DFT results

1. R-3m GeSb2Te4(0001) on Pmna PdP2O6(210): r2SCAN+rVV10 work of separation 0.718 J/m², shortest distance across 2.66 Å, interface dipole -2.39 eV
2. hafnium silicate (101)–tungsten(110) interface: r2SCAN+rVV10 (remark: this method failed a lab check: a work of adhesion's change between two substrates) work of separation 1.76 J/m², work of adhesion (at most twice the metal's surface energy) 1.76 J/m², contact angle 123 degrees
3. tetragonal germanium dioxide (100) on a tetragonal silver aluminum telluride (110) substrate: r2SCAN+rVV10 work of separation 0.870 J/m², shortest distance across 1.81 Å, interface dipole 0.867 eV
4. F-43m ZnS(100) on P4/nmm TmOI(001): r2SCAN+rVV10 work of separation 0.352 J/m², shortest distance across 3.32 Å, interface dipole 0.728 eV
5. orthorhombic Ge$_2$ON$_2$(100) on an orthorhombic zinc orthostannate (011) [spinel (111)] substrate: r2SCAN+rVV10 work of separation 2.89 J/m², shortest distance across 1.80 Å, interface dipole 2.98 eV
6. C2/m Ga2O3(100) on P-4m2 AlGaAs2(100) [zincblende (110)]: r2SCAN+rVV10 work of separation 0.697 J/m², shortest distance across 1.85 Å, interface dipole -0.556 eV
7. cubic HfRu(111) on a rhombohedral cadmium chloride (0001) substrate: r2SCAN+rVV10 (remark: this method failed a lab check: work of separation) work of separation 1.13 J/m²
8. cubic potassium chloride (100) on a rhombohedral cuprous chromite (1$\bar{1}$02) substrate: r2SCAN+rVV10 work of separation 0.539 J/m², shortest distance across 2.52 Å, interface dipole -1.17 eV